Simulation summary

The (11-20) surface of RuCo3Ni3 in R3m (3.8 Å film) was studied in GGA-PBEsol, where its E_vac − EF equals 4.53 eV.